First-principles data

Fe2Rh5Cu (space group I4/mmm, tetragonal) by HSE06 → theoretical energy gap 0.0 eV
Rb4CePa3O12 (space group Im-3m) by r2SCAN → theoretical energy gap 0.0 eV